CuGaCl<sub>4</sub> (P2/m, no. 10) / DFT (LDA) / electron effective mass: 0.65 m_e
ordered Sc<sub>0.625</sub>In<sub>0.25</sub>Ga<sub>0.125</sub>N (Cm, no. 8), uniaxially strained by -0.75% along [100] / DFT-PBEsol (remark: doubtful: differences from other cells or methods may come from unequal k-meshes, smearings or other settings) / electron effective mass: 0.42 m_e
Lu2InN3 (Immm) / AM05 / electron effective mass: 0.36 m_e
GaAlNP (Cm, no. 8), -2% (010) biaxial strain / DFT-PBEsol / electron effective mass: 0.17 m_e
CaMg<sub>2</sub>PBi (P3m1, no. 156) / WC (remark: doubtful) / electron effective mass: 0.36 m_e
ScSbSe<sub>2</sub>Te (R3m, no. 160) / DFT (LDA) / electron effective mass: 1.05 m_e
BaPbHf2O6 (P4/mmm), +5.4% shear strain between [100] and [001] / DFT-r2SCAN (remark: doubtful) / electron effective mass: 0.84 m_e
ordered Mg<sub>0.2</sub>Cd<sub>0.2</sub>Zn<sub>0.6</sub>Se (R3m, no. 160), at the lattice parameters of MgCdZn<sub>3</sub>S<sub>5</sub> / RPBE / electron effective mass: 0.15 m_e
ordered PbSe<sub>0.8</sub>Te<sub>0.2</sub> (C2/m, no. 12), under 0.5 GPa pressure / DFT-PBEsol (remark: doubtful: the gap is so narrow that the bands may be inverted) / electron effective mass: 0.10 m_e
Sc2InGaO6 (R3), -3% uniaxial strain along [0001], other dimensions held / revPBE / electron effective mass: 0.41 m_e
double perovskite MgLa<sub>2</sub>ZrO<sub>6</sub> / DFT-PBEsol (remark: doubtful) / electron effective mass: 1.41 m_e
tetragonal PbTiO3 (P4mm) / DFT-PBE (remark: doubtful) / electron effective mass: 1.05 m_e